Simulation summary

Compound & Space group & Case & Functional & Remark & Result \\
\hline
Ti3Ir2Zn3 & P-62m & - & r²SCAN & - & volume 15.6 Å3/atom \\
Ag2RhY & I4/mmm, No. 139 & - & r²SCAN & - & volume 18.3 Å3/atom \\
CaSe2Sn & R-3m, No. 166 & - & HSE06 & - & theoretical smallest valence-to-conduction band separation at the same k-point 1.44 eV; theoretical fundamental gap including spin–orbit effects 1.38 eV; theoretical minimum direct band gap with spin-orbit coupling 1.38 eV \\
ZrTi2O & Cmmm & - & r²SCAN & - & magnitude of the Ti quadrupole coupling constant 13.6 MHz; frequency of the uppermost Ti NQR line 2.86 MHz; oxygen electric field gradient (Vzz) -0.25 ×10²¹ V/m²; (Vxx − Vyy)/Vzz at the O site 0.53; magnitude of the O quadrupole coupling constant 0.152 MHz; frequency of the uppermost O NQR line 0.044 MHz \\
LiFeF4 & C2/c & - & r2SCAN+U shifted to the HSE06 gap & - & photon energy hν at the 1 per micron onset of direct absorption 5.34 eV; theoretical E_onset − Eg 0.04 eV; photon energy hν at the 10 per micron onset of direct absorption 5.43 eV; coefficient of direct absorption for 589 nm light 0.00 per μm; theoretical maximum power conversion efficiency of a 0.5 μm thick solar cell from direct absorption 0.0 % \\
Mn4NbV3 & Pmmm, No. 47 & - & r²SCAN & - & reflectivity for light of wavelength 450 nm 50 %; reflectivity for light of wavelength 550 nm 47 %; reflectivity for light of wavelength 633 nm 49 %; reflectivity for light of wavelength 650 nm 49 % \\
BaIn3Pt2 & C2/m, No. 12 & - & r²SCAN & - & PDOS(EF) of barium 5d orbitals per eV per atom of Ba 0.38; PDOS(EF) of platinum 5d orbitals per eV per atom of Pt 0.21; PDOS(EF) of indium 5s orbitals per eV per atom of In 0.057; PDOS(EF) of indium 5p orbitals per eV per atom of In 0.37 \\
P2ScTa & R3m, No. 160 & - & r²SCAN & - & PDOS(EF) of scandium 3d orbitals per eV per atom of Sc 0.067; PDOS(EF) of tantalum 5d orbitals per eV per atom of Ta 0.044; PDOS(EF) of phosphorus 3p orbitals per eV per atom of P 0.004 \\
Mn2NbSi & Fm-3m, No. 225 & - & r²SCAN & - & PDOS(EF) of manganese 3d orbitals per eV per atom of Mn 0.37; PDOS(EF) of niobium 4d orbitals per eV per atom of Nb 0.33; PDOS(EF) of silicon 3p orbitals per eV per atom of Si 0.10 \\
Cl6HgLiU & P312, No. 149 & - & r2SCAN+rVV10 shifted to the HSE06 gap & - & theoretical E_onset − Eg 0.00 eV; photon energy hν at the 10 per micron onset of direct absorption 1.65 eV; coefficient of direct absorption for 589 nm light 0.17 per μm; theoretical maximum power conversion efficiency of a 0.5 μm thick solar cell from direct absorption 20.3 % \\
C2SbY4 & Cmcm, No. 63 & - & r²SCAN & - & carbon electric field gradient (Vzz) -0.50 ×10²¹ V/m²; (Vxx − Vyy)/Vzz at the C site 0.66; antimony electric field gradient (Vzz) -11.0 ×10²¹ V/m²; (Vxx − Vyy)/Vzz at the Sb site 0.12; magnitude of the Sb quadrupole coupling constant 144 MHz; frequency of the uppermost Sb NQR line 43.1 MHz \\
Co4HfMo & F-43m, No. 216 & - & r²SCAN & - & density of states at the Fermi energy 0.91 per eV per atom \\
Be2Br3Cl & Cm, No. 8 & - & r2SCAN+rVV10 & - & mean net atomic charge of Be from Bader analysis 1.70 e; mean net atomic charge of Br from Bader analysis -0.84 e; mean net atomic charge of Cl from Bader analysis -0.89 e \\
Cs2CuI6Sc & Fm-3m, No. 225 & - & r2SCAN+rVV10 shifted to the HSE06 gap & - & refractive index n (λ → ∞) 2.16; ε∞ 4.66; n(589 nm) 2.30; Vd 8.6; photon energy hν at the 1 per micron onset of direct absorption 2.99 eV; theoretical E_onset − Eg 0.18 eV \\
Al2H2V5 & C2/m, No. 12 & - & r²SCAN & - & total magnetic moment per atom 0.00 μB/atom \\
Cl6NiRbTl & P312, No. 149 & - & HSE06 & - & largest sphere-integrated Ni moment magnitude 1.70 μ_B \\
AgCl6MgRh & P-31c, No. 163 & - & r²SCAN & - & per-atom electron population of the occupied Ag(4d) states 9.9; Ag 4d-band center vs. VBM (occupied states) -1.88 eV; per-atom electron population of the occupied Rh(4d) states 7.6; Rh 4d-band center vs. VBM (occupied states) -2.16 eV; per-atom electron population of the occupied Cl(3p) states 5.5; Cl 3p-band center vs. VBM (occupied states) -2.93 eV \\
NbPtRh & Cmcm, No. 63 & - & r²SCAN & - & real part of the relative permittivity at 633 nm 2.3; imaginary permittivity ε″ at 633 nm 33 \\
Al3Ba2MgSn4 & P-4m2, No. 115 & 119Sn nuclear gamma resonance (NGR) spectrum & r²SCAN & - & mean IS (vs. CaSnO3 or SnO2) 2.03 mm/s \\
Al3Ir2Sr2 & C2/m, No. 12 & - & r²SCAN & - & heat of formation -0.69 eV per atom \\
HgRbSbSe3 & P2_1/c, No. 14 & - & r2SCAN+rVV10 & - & hole band mass in a direction inclined at 3° to [001] 0.61 mₑ; b-axis hole mass mh,b 0.94 mₑ; mh at 3° to the (100) plane normal 1.1 mₑ \\
AsGeLa2Pt2 & P-6m2, No. 187 & - & r²SCAN & - & ρλ along the worst axis 34.2 ×10⁻¹⁶ Ω m² \\
As4Hf3Ni2Rh2 & Pm, No. 6 & - & r²SCAN & metallic, and in good metals electrons carry most of the heat & bulk-to-shear modulus ratio 2.42; longitudinal elastic wave velocity (vl) 4.75 km/s; sound velocity vT (shear mode) 2.45 km/s; average sound velocity 2.75 km/s; θD 321 K; minimum lattice thermal conductivity 0.83 W/m-K \\
GeNiSe & Pca2_1, No. 29 & - & r²SCAN & - & absorption cross section per particle volume (C_abs/V) for a small sphere immersed in water, 400 to 700 nm 8.8 μm²/μm³; absorption cross section per particle volume (C_abs/V) for a small sphere immersed in water, 700 to 1350 nm 2.1 μm²/μm³ \\
PtB & R-3m & - & r²SCAN & - & per-atom electron population of the occupied Pt(5d) states 8.7; band center ε_5d − EF of occupied Pt states -4.20 eV; per-atom electron population of the occupied B(2p) states 2.4; band center ε_2p − EF of occupied B states -5.72 eV \\
Al3CHf5 & P6_3/mcm, No. 193 & - & r²SCAN & - & mean net atomic charge of Hf from Bader analysis 1.15 e; mean net atomic charge of Al from Bader analysis -1.23 e; mean net atomic charge of C from Bader analysis -2.10 e \\
V4ZnAlN2 & P-6m2 & - & r²SCAN & - & elastic tensor component C11 344 GPa; elastic tensor component C12 62.2 GPa; elastic tensor component C13 104 GPa; elastic tensor component C33 319 GPa; elastic tensor component C44 123 GPa \\
AuBa2IrN & P4/mmm, No. 123 & - & r2SCAN+rVV10 & - & ε″ (interband, 0.5 eV) 2.9; ε″ (interband, 0.75 eV) 4.3; ε″ (interband, 1 eV) 14; ε″ (interband, 1.25 eV) 12; ε″ (interband, 1.5 eV) 12; ε″ (interband, 2 eV) 7.7 \\
K3CrNp3S8 & R-3m & - & r2SCAN+rVV10 & - & heat of formation -1.72 eV per atom \\
PtRhSb2 & P-3m1, No. 164 & - & r²SCAN & - & absorption cross section per particle volume (C_abs/V) for a small sphere immersed in water, 400 to 700 nm 22 μm²/μm³; absorption cross section per particle volume (C_abs/V) for a small sphere immersed in water, 700 to 1350 nm 5.4 μm²/μm³ \\
Li4MnO12TiW2 & P1, No. 1 & - & HSE06 & - & theoretical fundamental gap including spin–orbit effects 2.95 eV \\
As4Ni7Y3 & C2/m, No. 12 & - & r²SCAN & - & ε″ (interband, 0.5 eV) 42; ε″ (interband, 0.75 eV) 33; ε″ (interband, 1 eV) 25; ε″ (interband, 1.25 eV) 19; ε″ (interband, 1.5 eV) 18; ε″ (interband, 2 eV) 17 \\